* OH⁻-induced splitting of Si(OSiH₃)(OH)₂-OSiH₃ (SiO₂ model cluster) at its Si–O bond under aqueous conditions, 3 further explicit waters, etchant at 1 mol/L, associative path: DLPNO-CCSD(T)/CBS//B3LYP-D4 plus ωB97M-V/SMD solvation (remark: this method missed its lab check) Gibbs free energy of the reactant complex relative to the separated reactants at 25 °C -12.3 kJ/mol, Gibbs free energy of the first transition state (Si-O bond formation and H transfer) relative to the separated reactants at 25 °C 46.1 kJ/mol, Gibbs free energy change for forming the intermediate adduct from the separated reactants at 25 °C 2.6 kJ/mol, Gibbs free energy of TS2 (Si–O bond cleavage) relative to the separated reactants at 25 °C 29.8 kJ/mol, relative free energy of the product complex (PC) at 25 °C, with the sum of the isolated reactants set to zero -12.5 kJ/mol
* aqueous In(OH)₂(H₂O)-AsH₂ + HBr reaction (In–As cleavage, InAs cluster model), 3 further explicit waters, etchant at 1 mol/L, its parts already together, a path on which the metal first binds the new group: ωB97M-V/SMD//B3LYP-D4 (remark: this method missed its lab check; includes the metal's uptake of water; the metal may hold too few waters) Gibbs free energy of the reactant complex relative to the separated reactants at 25 °C -57.1 kJ/mol, free energy of the In–Br bond-forming transition state TS1 relative to the isolated reactants at 25 °C -37.8 kJ/mol, G(first intermediate) − G(separated reactants) at 25 °C (intermediate with the bond intact and a new non-water group on the metal) -74.5 kJ/mol, free energy of the second transition state (3 hydrogen transfers) with respect to the isolated reactants at 25 °C 28.3 kJ/mol, relative Gibbs energy ΔG of INT2 (bond uncleaved, incoming non-water group bound to the metal, 25 °C, separated reactants as zero) -20.1 kJ/mol, Gibbs energy ΔG of the In–As bond-breaking transition state TS3 at 25 °C referenced to infinitely separated reactants -8.8 kJ/mol
* HF₂⁻-induced splitting of Si(OSiH₃)₃-OH (SiO₂ model cluster) at its Si–O bond under aqueous conditions, 3 further explicit waters, etchant at 1 mol/L, associative path: r²SCAN-D4/SMD//B3LYP-D4 (remark: this method missed its lab check) Gibbs free energy of the reactant complex relative to the separated reactants at 25 °C 16.0 kJ/mol, Gibbs free energy of the first transition state (Si-F bond formation and 2 H transfers) relative to the separated reactants at 25 °C 39.8 kJ/mol, Gibbs free energy of the first intermediate (adduct) relative to the separated reactants at 25 °C 25.4 kJ/mol, free energy of the second transition state (2 hydrogen transfers) with respect to the isolated reactants at 25 °C 32.0 kJ/mol, G(INT2, adduct) − G(separated reactants) at 25 °C 26.3 kJ/mol, Gibbs energy ΔG of the Si–O bond-breaking transition state TS3 at 25 °C referenced to infinitely separated reactants 43.7 kJ/mol
* oxidative attack of peracetic acid on the Ge–Si bond of GeH₂(OH)–SiH₃ (a cluster mimicking SiGe) in aqueous medium, 3 further explicit waters, etchant at 1 mol/L, multistep oxidation: ωB97M-V/C-PCM//B3LYP-D4 (remark: this method missed its lab check) Gibbs free energy of the reactant complex relative to the separated reactants at 25 °C 26.5 kJ/mol, free energy of the Si–O bond-forming transition state TS1 relative to the isolated reactants at 25 °C 81.4 kJ/mol, Gibbs energy of the uncleaved intermediate referenced to infinitely separated reactants at 25 °C 59.3 kJ/mol, Gibbs energy of the second transition state relative to the separated reactants (Ge-O forms, Ge-Si breaks, O-O breaks and 2 H transfers, 25 °C) 80.1 kJ/mol, relative free energy of the product complex (PC) at 25 °C, with the sum of the isolated reactants set to zero -429.8 kJ/mol
* splitting of Si(CH₃)₂(OH)–OSi(OH)₃ (a cluster mimicking low-k organosilica) at the Si–O bond by H₃PO₄ under aqueous conditions, 3 further explicit waters, etchant at 1 mol/L, direct path with no adduct: PBE0-D3(BJ)/SMD//B3LYP-D4 (remark: this method missed its lab check; a structure keeps a stray imaginary mode) Gibbs free energy of the reactant complex relative to the separated reactants at 25 °C -3.8 kJ/mol
* oxidative attack of peracetic acid on the Ge–Si bond of Ge(SiH₃)₂(OH)–SiH₃ (a cluster mimicking SiGe) in aqueous medium, 3 further explicit waters, etchant at 1 mol/L, multistep oxidation: ωB97M-V/SMD//B3LYP-D4 (remark: this method missed its lab check) Gibbs free energy of the reactant complex relative to the separated reactants at 25 °C 16.9 kJ/mol, Gibbs energy of the uncleaved intermediate referenced to infinitely separated reactants at 25 °C 53.1 kJ/mol, Gibbs energy of the second transition state relative to the separated reactants (Ge-O forms, Ge-Si breaks and O-O breaks, 25 °C) 68.8 kJ/mol, relative free energy of the product complex (PC) at 25 °C, with the sum of the isolated reactants set to zero -427.4 kJ/mol
* aqueous cleavage of the Zn-O bond of Zn(OH)(H2O)2-OGa(OH)2(H2O) (a cluster model of an oxide of In, Ga, Zn or Sn, such as IGZO or ITO) by HF with H3O⁺, 3 further explicit waters, etchant at 1 mol/L, its parts already together, a path on which the metal first binds the new group: ωB97M-V/SMD//B3LYP-D4 (remark: this method missed its lab check; includes the metal's uptake of water; the metal may hold too few waters; forms with a further bridge, which can be much lower, were left out) Gibbs free energy of the reactant complex relative to the separated reactants at 25 °C -74.2 kJ/mol, free energy of the Zn–F bond-forming transition state TS1 relative to the isolated reactants at 25 °C -47.7 kJ/mol, relative Gibbs energy ΔG of the intermediate (bond uncleaved, incoming non-water group bound to the metal, 25 °C, separated reactants as zero) -75.2 kJ/mol, Gibbs free energy of TS2 (Zn–O bond cleavage) relative to the separated reactants at 25 °C -60.1 kJ/mol, relative free energy of the product complex (PC) at 25 °C, with the sum of the isolated reactants set to zero -69.6 kJ/mol
* splitting of SiF₃–CH₃ (a cluster mimicking low-k organosilica) at the Si–C bond by HF under aqueous conditions, 6 further explicit waters, etchant at 1 mol/L, associative path: LC-ωPBE-D3(BJ)/SMD//B3LYP-D4 (remark: this method missed its lab check) Gibbs free energy of the reactant complex relative to the separated reactants at 25 °C 33.4 kJ/mol, Gibbs free energy of the first transition state (Si-F bond formation and H transfer) relative to the separated reactants at 25 °C 47.7 kJ/mol, Gibbs free energy of the first intermediate (adduct) relative to the separated reactants at 25 °C 16.8 kJ/mol, ΔG‡(TS2) with respect to the separated reactants for Si–O bond formation at 25 °C 61.2 kJ/mol, G(INT2, adduct) − G(separated reactants) at 25 °C 47.8 kJ/mol, Gibbs energy of the third transition state relative to the separated reactants (Si-C breaks and H transfer, 25 °C) 150.1 kJ/mol
* aqueous Ga(OH)₂(H₂O)-OGa(OH)₂(H₂O) + H₂SO₄ reaction (Ga–O cleavage, Ga₂O₃ cluster model), 3 further explicit waters, etchant at 1 mol/L, its parts already together, a path on which the metal first binds the new group: LC-ωPBE-D3(BJ)/SMD//B3LYP-D4 (remark: this method missed its lab check; includes the metal's uptake of water; the metal may hold too few waters; forms with a further bridge, which can be much lower, were left out) Gibbs free energy of the reactant complex relative to the separated reactants at 25 °C -35.7 kJ/mol, free energy of the Ga–O bond-forming transition state TS1 relative to the isolated reactants at 25 °C -12.7 kJ/mol, relative Gibbs energy ΔG of the intermediate (bond uncleaved, incoming non-water group bound to the metal, 25 °C, separated reactants as zero) -61.0 kJ/mol, Gibbs free energy of TS2 (Ga–O bond cleavage) relative to the separated reactants at 25 °C -3.2 kJ/mol, relative free energy of the product complex (PC) at 25 °C, with the sum of the isolated reactants set to zero -38.2 kJ/mol
* oxidation of the Si-H bond in the SiGe cluster model Si(GeH₃)₂F-H by aqueous peracetic acid, 3 further explicit waters, etchant at 1 mol/L, multistep oxidation: PBE0-D3(BJ)/SMD//B3LYP-D4 (remark: this method missed its lab check) Gibbs free energy of the reactant complex relative to the separated reactants at 25 °C 25.8 kJ/mol, Gibbs free energy of the first transition state (Si-O bond formation and 2 H transfers) relative to the separated reactants at 25 °C 43.6 kJ/mol, Gibbs free energy change for forming the intermediate adduct from the separated reactants at 25 °C 39.7 kJ/mol, G_rel of TS2 (H–O formation + Si–H scission + O–O scission + H transfer, 25 °C, zero at isolated reactants) 76.7 kJ/mol, relative free energy of the product complex (PC) at 25 °C, with the sum of the isolated reactants set to zero -416.6 kJ/mol
* Si–Si bond cleavage in the SiGe cluster model Si(GeH₃)₂(OH)-SiH₃ by OH⁻ in aqueous solution, 3 further explicit waters, etchant at 1 mol/L, associative path: LC-ωPBE-D3(BJ)/SMD//B3LYP-D4 (remark: this method missed its lab check) Gibbs free energy of the reactant complex relative to the separated reactants at 25 °C -10.9 kJ/mol, free energy of the Si–O bond-forming transition state TS1 relative to the isolated reactants at 25 °C 51.4 kJ/mol, Gibbs free energy of the first intermediate (adduct) relative to the separated reactants at 25 °C 18.4 kJ/mol, free energy of the Si–Si cleavage transition state TS2 at 25 °C relative to the reactants at infinite separation 38.9 kJ/mol, ΔG(IM2) relative to isolated reactants (bond cleaved, new group on central atom, T = 25 °C) 25.8 kJ/mol, relative Gibbs energy of the third transition state (hydrogen transfer, 25 °C, separated reactants = 0) 23.7 kJ/mol
* ethylenediamine-assisted hydrolysis of the Si–O bond in the low-k organosilicate cluster model Si(CH₃)(OH)₂–OSiH₃ in aqueous solution, 3 further explicit waters, etchant at 1 mol/L, associative path: LC-ωPBE-D3(BJ)/SMD//B3LYP-D4 (remark: this method missed its lab check) Gibbs free energy of the reactant complex relative to the separated reactants at 25 °C 0.1 kJ/mol, Gibbs free energy of the first transition state (Si-O bond formation and 2 H transfers) relative to the separated reactants at 25 °C 52.7 kJ/mol, Gibbs free energy change for forming the intermediate adduct from the separated reactants at 25 °C 45.4 kJ/mol, Gibbs free energy of TS2 (Si–O bond cleavage) relative to the separated reactants at 25 °C 62.2 kJ/mol, relative free energy of the product complex (PC) at 25 °C, with the sum of the isolated reactants set to zero 9.0 kJ/mol
* OH⁻-induced splitting of Si(NH₂)₃-NHBH₂ (SiBN model cluster) at its Si–N bond under aqueous conditions, 3 further explicit waters, etchant at 1 mol/L, associative path: ωB97M-V/C-PCM//B3LYP-D4 (remark: this method missed its lab check) Gibbs free energy of the reactant complex relative to the separated reactants at 25 °C 34.6 kJ/mol, Gibbs free energy of the first transition state (Si-O bond formation and H transfer) relative to the separated reactants at 25 °C 73.1 kJ/mol, Gibbs free energy change for forming the intermediate adduct from the separated reactants at 25 °C 29.6 kJ/mol, free-energy change from the separated reactants to the second transition state (Si–N bond scission accompanied by hydrogen transfer) at 25 °C 68.6 kJ/mol, relative free energy of the product complex (PC) at 25 °C, with the sum of the isolated reactants set to zero -38.0 kJ/mol
* water attack on cluster-modeled SiO₂ (Si(OH)₃-OSiH₃) with Si-O bond rupture in aqueous solution, 2 further explicit waters, in pure water, associative path: PBE0-D3(BJ)/SMD//B3LYP-D4 (remark: this method missed its lab check) Gibbs free energy of the reactant complex relative to the separated reactants at 25 °C 7.7 kJ/mol, free energy of the Si–O bond-forming transition state TS1 relative to the isolated reactants at 25 °C 56.2 kJ/mol, Gibbs free energy change for forming the intermediate adduct from the separated reactants at 25 °C 54.0 kJ/mol, G_rel of the second TS (Si–O bond rupture with 3 H transfers, 25 °C, isolated reactants = 0) 88.5 kJ/mol, relative free energy of the product complex (PC) at 25 °C, with the sum of the isolated reactants set to zero 24.4 kJ/mol
* aqueous Y(OH)F(H₂O)-OY(OH)₂(H₂O) + HF reaction (Y–O cleavage, Y₂O₃ cluster model), 3 further explicit waters, etchant at 1 mol/L, a path on which the metal first binds the new group: r²SCAN-D4/SMD//B3LYP-D4 (remark: this method missed its lab check; includes the metal's uptake of water; the metal may hold too few waters; forms with a further bridge, which can be much lower, were left out) Gibbs free energy of the reactant complex relative to the separated reactants at 25 °C -105.1 kJ/mol, free energy of the Y–F bond-forming transition state TS1 relative to the isolated reactants at 25 °C -69.2 kJ/mol, G(first intermediate) − G(separated reactants) at 25 °C (intermediate with the bond intact and a new non-water group on the metal) -126.3 kJ/mol, relative Gibbs energy ΔG of INT2 (bond uncleaved, incoming non-water group bound to the metal, 25 °C, separated reactants as zero) -86.7 kJ/mol, Gibbs energy ΔG of the Y–O bond-breaking transition state TS3 at 25 °C referenced to infinitely separated reactants -87.6 kJ/mol, relative free energy of the product complex (PC) at 25 °C, with the sum of the isolated reactants set to zero -97.9 kJ/mol
* aqueous GaCl₂(H₂O)-PH₂ + HCl reaction (Ga–P cleavage, GaP cluster model), 3 further explicit waters, etchant at 1 mol/L, its parts already together, a path on which the metal first binds the new group: r²SCAN-D4/SMD//B3LYP-D4 (remark: this method missed its lab check; includes the metal's uptake of water; the metal may hold too few waters) Gibbs free energy of the reactant complex relative to the separated reactants at 25 °C 6.8 kJ/mol, ΔG(TS1) vs. separated reactants (H transfer, 25 °C) 22.1 kJ/mol, Gibbs energy of the first intermediate relative to the separated reactants (with the bond whole and no new group other than water on the metal, 25 °C) 5.1 kJ/mol, ΔG‡(TS2) with respect to the separated reactants for Ga–Cl bond formation at 25 °C 17.5 kJ/mol, relative Gibbs energy ΔG of INT2 (bond uncleaved, incoming non-water group bound to the metal, 25 °C, separated reactants as zero) -14.3 kJ/mol, relative free energy of the product complex (PC) at 25 °C, with the sum of the isolated reactants set to zero -31.5 kJ/mol
* aqueous oxidation of the Si-Si bond of Si(AsH2)(SiH3)(OH)-SiH3 (a cluster model of silicon with arsenic) by HO2⁻, 3 further explicit waters, etchant at 1 mol/L, multistep oxidation: LC-ωPBE-D3(BJ)/SMD//B3LYP-D4 (remark: this method missed its lab check) Gibbs free energy of the reactant complex relative to the separated reactants at 25 °C -13.2 kJ/mol, free energy of the Si–O bond-forming transition state TS1 relative to the isolated reactants at 25 °C 24.2 kJ/mol, Gibbs free energy change for forming the intermediate adduct from the separated reactants at 25 °C 5.6 kJ/mol, ΔG(25 °C) for separated reactants → TS2 (Si–Si and O–O cleavage with Si–O formation and H transfer) 37.3 kJ/mol, relative free energy of the product complex (PC) at 25 °C, with the sum of the isolated reactants set to zero -527.5 kJ/mol
* HF₂⁻-induced splitting of B(OH)₂-NHSiH₃ (SiBN model cluster) at its B–N bond under aqueous conditions, 3 further explicit waters, etchant at 1 mol/L, associative path: LC-ωPBE-D3(BJ)/SMD//B3LYP-D4 (remark: this method missed its lab check) Gibbs free energy of the reactant complex relative to the separated reactants at 25 °C 24.6 kJ/mol, Gibbs free energy of the first transition state (B-F bond formation and H transfer) relative to the separated reactants at 25 °C 73.9 kJ/mol, Gibbs free energy of the first intermediate (adduct) relative to the separated reactants at 25 °C 43.5 kJ/mol, free energy of the second transition state (2 hydrogen transfers) with respect to the isolated reactants at 25 °C 61.3 kJ/mol, G(INT2, adduct) − G(separated reactants) at 25 °C 4.7 kJ/mol, Gibbs energy ΔG of the B–N bond-breaking transition state TS3 at 25 °C referenced to infinitely separated reactants 36.6 kJ/mol
* aqueous cleavage of the In-O bond of In(OH)2(H2O)-OIn(OH)2(H2O) (a cluster model of In2O3) by oxalic acid, 3 further explicit waters, etchant at 1 mol/L, a path on which the metal first binds the new group: ωB97M-V/C-PCM//B3LYP-D4 (remark: this method missed its lab check; includes the metal's uptake of water; the metal may hold too few waters; forms with a further bridge, which can be much lower, were left out) Gibbs free energy of the reactant complex relative to the separated reactants at 25 °C -64.7 kJ/mol, free energy of the In–O bond-forming transition state TS1 relative to the isolated reactants at 25 °C -21.3 kJ/mol, G(first intermediate) − G(separated reactants) at 25 °C (intermediate with the bond intact and a new non-water group on the metal) -116.1 kJ/mol, ΔG‡(TS2) with respect to the separated reactants for In–O bond formation at 25 °C -91.7 kJ/mol, relative Gibbs energy ΔG of INT2 (bond uncleaved, incoming non-water group bound to the metal, 25 °C, separated reactants as zero) -148.9 kJ/mol, relative free energy of the product complex (PC) at 25 °C, with the sum of the isolated reactants set to zero -100.8 kJ/mol
* aqueous cleavage of the Si-O bond of Si(CH3)2(CH2OC(O)(C(CH3)(=CH2)))-OCH2CH3 by OH⁻, 3 further explicit waters, etchant at 1 mol/L, associative path: ωB97M-V/C-PCM//B3LYP-D4 (remark: this method missed its lab check) Gibbs free energy of the reactant complex relative to the separated reactants at 25 °C 35.7 kJ/mol, Gibbs free energy of the first transition state (Si-O bond formation and H transfer) relative to the separated reactants at 25 °C 59.1 kJ/mol, Gibbs free energy change for forming the intermediate adduct from the separated reactants at 25 °C 44.5 kJ/mol, Gibbs free energy of TS2 (Si–O bond cleavage) relative to the separated reactants at 25 °C 58.4 kJ/mol, relative free energy of the product complex (PC) at 25 °C, with the sum of the isolated reactants set to zero -5.1 kJ/mol
* the aqueous cleavage of the Ge-O bond of GeH2(GeH3)-OH (a cluster model of germanium) by F⁻, 3 further explicit waters, etchant at 1 mol/L, associative path: LC-ωPBE-D3(BJ)/SMD//B3LYP-D4 (remark: this method missed its lab check) Gibbs free energy of the reactant complex relative to the separated reactants at 25 °C 31.2 kJ/mol, Gibbs free energy change for forming the intermediate adduct from the separated reactants at 25 °C 53.1 kJ/mol, relative free energy of the product complex (PC) at 25 °C, with the sum of the isolated reactants set to zero 39.1 kJ/mol
* aqueous-phase Ge–O bond-breaking reaction between HCl and Ge(OH)₃-OH, 3 further explicit waters, etchant at 1 mol/L, its parts already together, associative path: ωB97M-V/C-PCM//B3LYP-D4 (remark: this method missed its lab check) Gibbs free energy of the reactant complex relative to the separated reactants at 25 °C 15.0 kJ/mol, free energy of the Ge–Cl bond-forming transition state TS1 relative to the isolated reactants at 25 °C 20.2 kJ/mol, Gibbs free energy of the first intermediate (adduct) relative to the separated reactants at 25 °C 11.4 kJ/mol, G(INT2, adduct) − G(separated reactants) at 25 °C -5.1 kJ/mol, Gibbs energy ΔG of the Ge–O bond-breaking transition state TS3 at 25 °C referenced to infinitely separated reactants 8.0 kJ/mol, relative free energy of the product complex (PC) at 25 °C, with the sum of the isolated reactants set to zero -0.7 kJ/mol
* aqueous cleavage of the Si-Si bond of SiH2(OH)-SiH2CH3 (a cluster model of carbon-doped silicon) by F⁻, 3 further explicit waters, etchant at 1 mol/L, associative path: ωB97M-V/SMD//B3LYP-D4 (remark: this method missed its lab check) Gibbs free energy of the reactant complex relative to the separated reactants at 25 °C 21.7 kJ/mol, Gibbs free energy of the first intermediate (adduct) relative to the separated reactants at 25 °C 34.6 kJ/mol, free energy of the Si–Si cleavage transition state TS2 at 25 °C relative to the reactants at infinite separation 81.0 kJ/mol, ΔG(IM2) relative to isolated reactants (bond cleaved, new group on central atom, T = 25 °C) 73.7 kJ/mol, ΔG(separated reactants → TS3) at 25 °C with 2 H transfers in TS3 75.1 kJ/mol, relative free energy of the product complex (PC) at 25 °C, with the sum of the isolated reactants set to zero -74.6 kJ/mol
* the aqueous cleavage of the Si-N bond of Si(OH)3-NHSiH3 (a cluster model of silicon nitride) by water, 3 further explicit waters, in pure water, associative path: DLPNO-CCSD(T)/CBS//B3LYP-D4 plus ωB97M-V/SMD solvation (remark: this method missed its lab check) Gibbs free energy of the reactant complex relative to the separated reactants at 25 °C 16.1 kJ/mol, Gibbs free energy of the first transition state (Si-O bond formation and 2 H transfers) relative to the separated reactants at 25 °C 98.4 kJ/mol, Gibbs free energy change for forming the intermediate adduct from the separated reactants at 25 °C 30.3 kJ/mol, relative free energy of the product complex (PC) at 25 °C, with the sum of the isolated reactants set to zero -16.4 kJ/mol